Simulation summary

triclinic Sr2HIO6 [P1] was studied in r2SCAN, where its distance to the convex hull equals 19 meV/atom, its energy of cohesion equals 4.17 eV/atom, its volumetric mass density equals 5.01 g/cc and its ΔEf with SOC equals -1.739 eV/atom.